Simulation summary

* CdMgSTe4Zn3 (Cm, monoclinic): MACE-MPA-0 (machine-learned potential) formation energy -0.61 eV/atom
* CH2P4 (P1, triclinic): DFT (LDA) (remark: doubtful: it includes the strain energy of another functional's geometry) formation energy 0.29 eV/atom
* LaPdZnPb2 (I-4m2): hybrid DFT (HSE06) formation energy -0.52 eV/atom
* AsLaMnO6 (P312, trigonal): hybrid DFT (HSE06) formation energy -2.19 eV/atom